Simulation summary

Ba2O6SnTa (P4/mmm) by DFT (r2SCAN) → lattice parameter a 4.153 Å, c lattice constant 8.418 Å, ρ 7.668 g cm⁻³, mean distance to the closest neighbouring atom 2.212 Å
Ag3F7Ge (R3m), lattice parameters set to Ag3TiF7 values by DFT (PBEsol) → calculated energy band gap 0.54 eV